First-principles data

| Crystal | Space group | Method | Lowest zone-center optical phonon frequency (negative if imaginary) [cm⁻¹] |
|---|---|---|---|
| HfTaN$_2$ | P4/nmm | PBE | 56.33 |